Simulation summary

TiTa (P4/nmm), (100) surface, 4.9 Å film
functional: r2SCAN+SOC
DOS within ~0.2 eV of E_F: 1.210 states/eV per atom

α-tin(II) oxide (P4/nmm), Pb replacing Sn, substituted fraction x = 1/16
functional: r2SCAN+rVV10
a: 3.804 Å
lattice constant c: 4.792 Å
mean dopant–neighbour distance over the 4 closest atoms: 2.361 Å
ΔV/V (per-atom volumes): 1.183 %

CSSc2 (P6_3/mmc), (11-20) surface, t_film = 6.8 Å
functional: HSE06 hybrid DFT
CBM depth below vacuum: 2.80 eV

BrCs2HfI5 (I4mm)
functional: DSH
calculated widest DOS gap near the Fermi level E_F: 4.213 eV
calculated energy of the lowest unoccupied state relative to the highest occupied state: 4.213 eV

BaIn2Y (P4/mmm), (110) surface, t_film = 8.3 Å
functional: DFT-LDA
remark: doubtful: it includes the strain energy of another functional's geometry
specific surface energy: 0.75 J m-2

Ta5Ti2 (I4/mmm), neutral Ta-site vacancy (next to 13 Ta and 1 Ti), periodic cell with 35 atoms
functional: vdW-DF2
DOS within ~0.4 eV of E_F: 1.456 states/eV per atom

Mo3S4Se4Ta (Pm), 2D slab, 1-layer slab
functional: DFT-LDA
remark: doubtful
electron work function: 5.67 eV

F6SrZn2 (C2/m), neutral Zn-site vacancy, periodic cell with 36 atoms
functional: DFT (PBEsol)
calculated widest DOS gap near the Fermi level E_F: 4.832 eV
calculated energy of the lowest unoccupied state relative to the highest occupied state: 0.000 eV

NbPt5V4 (P4/mmm)
functional: MACE-MPA-0 (machine-learned potential)
remark: without LO-TO splitting
top zone-centre optical mode: 251 cm⁻¹

Mn5Nb4Zr (P4/mmm)
functional: PBEsol+DMFT
calculated energy band gap: 0.00 eV

Ir4MgSc5 (P4/mmm)
functional: PET-MAD-S 1.6 (machine-learned potential)
Voigt–Reuss–Hill shear modulus: 40.61 GPa
polycrystalline Young's modulus (Hill): 105.5 GPa
elastic stiffness c11: 160.0 GPa
elastic stiffness c12: 74.17 GPa
elastic stiffness c13: 75.53 GPa
elastic stiffness c33: 80.47 GPa

Sb5Se8 (F-43m), (001) surface, 5.8 Å film
functional: TM
calculated energy band gap: 0.00 eV